Calculated properties

## atomic Cl adsorbed on AlN(10-10), with one F on each top Al and one H on each top N, coverage 1.08 per nm²
HSE06-D3//r²SCAN+rVV10 results
remark: not checked against measurements
adsorption energy (negative if bound): -0.32 eV
adsorption energy (against half a free Cl2 molecule): 0.99 eV

## 4H-SiC, F interstitial (Fᵢ), 4H polytype, charge -1
GGA-PBEsol results
remark: from a small supercell, whose images affect the defect strongly
distance from F to Si (the 3 nearest Si): 1.88 Å
stretching force constant between F and Si (the 3 nearest Si): 1.8 eV/Å²
distance from F to C (the 3 nearest C): 2.25 Å
stretching force constant between F and C (the 3 nearest C): 6.8 eV/Å²
distance from F to C (the 4th to 6th nearest C): 2.29 Å
stretching force constant between F and C (the 4th to 6th nearest C): 7.1 eV/Å²

## methylated amorphous SiO₂ with 2.8 × 10¹⁴ Si-CH₃/cm² and 1.4 × 10¹⁴ OH/cm² (SiOCH model), reaction [C8H17O3P]H* + RuO4 → [C8H17O3P]ORuO2(OH)* at a full inhibitor layer of octylphosphonic acid (bound by OctPO3H2 + OH* → PC8H18O3* + H2O; 0.7 per nm²), 1.45 nm² cell
r²SCAN+rVV10 results
remark: not checked against measurements; one patch of a glass that a learned potential made; the slab may have a lower form
transition-state energy (relative to the separated reactants): 0.59 eV
activation barrier (from the adsorbed state): 1.10 eV
reaction energy (from the separated reactants to the adsorbed products): -1.53 eV

## pristine (100) surface of TiN, reaction BuCHCH2 → C6H11* + H* (by C-H scission, with the H going to the surface's N; BuCHCH2 = 1-hexene), 1.16 nm² cell
rev-vdW-DF2//r²SCAN+rVV10 results
remark: r2SCAN+rVV10 missed its lab check on barriers
transition-state energy (relative to the separated reactants): 0.46 eV

## amorphous InGaZnO₄ quenched at 270 K/ps, Ga atom (neighbours O at 1.85, 1.91, 1.96 and 2.06 Å; H at 1.67 Å; nearest metal Zn at 3.05 Å; 1.67 Å from the defect) at interstitial H (charge -1; as H on metal; nearest metals Ga at 1.7 Å, In at 2.3 Å, Ga at 2.5 Å, Ga at 2.6 Å and Zn at 3.1 Å)
r²SCAN results
remark: not checked against measurements; a learned potential made the glass; usually not the lowest form at this charge; without the cell's charged background, about 0.2 eV higher per unit of positive charge; with the core hole its sign may differ
initial-state Ga 1s binding-energy shift (relative to its element's mean in the defect-free film): -0.39 eV
initial-state Ga 1s binding-energy shift (relative to the same atom without the defect): -0.42 eV

## diamond cubic Si [#227], Sb–H complex (Sb_Si–Hᵢ), in its lowest form at each charge
HSE results
remark: the pair may not be bound
change in formation energy at a hydrostatic volume change of -1.5% (charge +2, Fermi level at the valence band top): 195 meV
change in formation energy at a hydrostatic volume change of +1.5% (charge +2, Fermi level at the valence band top): -190 meV
change in formation energy at +1% strain under uniaxial stress along [110] in the most favourable orientation (charge +2, Fermi level at the valence band top): -14 meV

## one Al atom on free-standing monolayer 1H-MoTe2 with one Te vacancy in the upper face
HSE06+rVV10 on r²SCAN+rVV10 geometries results
remark: the same calculation in r2SCAN+rVV10 missed its lab check
binding energy (at its deepest site, against the free atom, positive if bound): 4.44 eV
energy relative to the free atom (at the transition state for passing through): -0.93 eV
energy relative to an adatom on the pristine sheet (at its deepest site): -2.69 eV
energy relative to an adatom on the pristine sheet (at the transition state for passing through): 0.82 eV

## Hf₃Ge₂ [#127], r2SCAN structure
LAK results
mean Fermi velocity: 4.17 ×10⁵ m/s

## vitreous Sc₂O₃, reaction Sc-O + H2O → Sc-OH + H-O of one molecule with one Sc-O bond, at one 2.02 Å bond picked for a low transition state, with the attacked Sc bonded to 6 O, and the leaving O to 3 Sc at angles of 98° and 123° to the bond
rev-vdW-DF2 on r²SCAN+rVV10 geometries results
remark: barely checked against measurements; a learned potential made the glass; other bonds change too; probably about 0.2 eV too low, to judge by coupled cluster on molecules; the search is unsure in glasses with a metal; the attacked bond doesn't fully break
transition-state energy (relative to the free gas and the empty glass): 0.10 eV
activation barrier (from the molecule's lowest state beside the bond): 0.05 eV

## amorphous indium gallium zinc oxide with an atomic ratio of In:Ga:Zn = 5:1:3, O atom (bonded to 3 In and 1 Zn; 2.97 Å from the defect) at interstitial H (charge +1; as a hydroxyl; nearest metals Zn at 2.4 Å, In at 2.6 Å, Ga at 2.6 Å, In at 2.8 Å and In at 3.1 Å)
HSE06 on r²SCAN geometries results
remark: such values missed their lab check; a learned potential made the glass
quadrupole coupling C_Q of ¹⁷O: 2.41 MHz

## bare (110) face of tungsten, MoCl5 adsorbed on a full inhibitor layer of 2,2,6,6-tetramethyl-3,5-heptanedione (enol) (bound by Hthd → C11H19O2* + ½ H2; 1.3 per nm²), 1.48 nm² cell
transition-state theory on r²SCAN+rVV10 results
remark: not checked against measurements; with estimated vibrations
Arrhenius activation energy of molecular desorption (400 °C): 3.22 eV
log10 of the prefactor of molecular desorption in s⁻¹ (400 °C): 18.7
log10 of the rate constant of molecular desorption in s⁻¹ (250 °C): -12.4
log10 of the rate constant of molecular desorption in s⁻¹ (400 °C): -5.5
log10 of the rate constant of molecular desorption in s⁻¹ (550 °C): -1.1

## C vacancy near the interface of SiO2 on 4H-SiC(11-20), 6.8 Å into the 4H-SiC from interface 2, at a site bonded to 4 Si
HSE results
remark: one site in one model; a metastable level; this method missed its lab check
transition level above valence band of 4H-SiC (0/-1): 2.81 eV
transition level below conduction band of 4H-SiC (0/-1): 0.33 eV
transition level above valence band of amorphous SiO2 (0/-1): 4.94 eV
transition level below conduction band of amorphous SiO2 (0/-1): 2.53 eV
transition level above valence band of 4H-SiC (-1/-2): 2.72 eV
transition level below conduction band of 4H-SiC (-1/-2): 0.41 eV

## adsorbate-free Rh (111) facet, surface Rh atom (bonded to 9 Rh, and to 2 C of the adsorbate; 0.2 Å above the adsorbate-free surface's top heavy atom) beside reacted thiophene (rearranged), coverage 1.01 per nm²
PBEsol ΔSCF on r²SCAN+rVV10 geometries results
remark: its lab check passed, but had no case like this; other products may be lower
core-level Rh 3d5/2 binding energy (from the Fermi level, calibrated to one measured line): 307.08 eV
core-level Rh 3d5/2 binding-energy shift (relative to the substrate's own line): -0.14 eV

## a free-standing (001) film of 6 cation layers cut from tetragonal (P42/nmc) Hf0.5Zr0.5O2, indexed on a 3.6 × 3.6 × 5.2 Å cell, Hf and Zr in alternate planes, with 2 × (O added as a peroxide) on each face per 26 Å² cell
r²SCAN+rVV10 results
remark: the same calculation in HSE06 missed its lab check; the k-mesh can miss a band edge
ionisation energy (from the bulk band edge, mean of both faces): 9.40 eV

## Σ13 (0001) twist grain boundary in hcp Ru
PBEsol + Landauer transport results
remark: the same calculation in r2SCAN missed its lab check
specific resistance: 0.611 fΩ m²
mean electron reflection probability: 50.6 %
Landauer conductance per area: 0.8278 ×10¹⁵ S/m²

## TiAlN2 [I41/amd], Co migration by the vacancy mechanism, an ordered alloy, on N's site, paired with a vacancy of N
optB86b-vdW on r²SCAN geometries results
remark: the same calculation in r2SCAN missed its lab check; a lower path may be missing; diffusion in real samples may be far faster
activation energy of diffusion with equilibrium vacancies (against N2): 6.35 eV